monoclinic lanthanum pentaphosphide (P21/m), (001) surface, La-terminated, with 2 P beneath, from the bulk band edges; hybrid DFT (HSE06); electron affinity χ 3.1 eV